First-principles data

Calculations on Ba2Cu2ThSe5 (C2/m) with r²SCAN yield a shear modulus of 25 GPa and a Young's modulus of 64 GPa.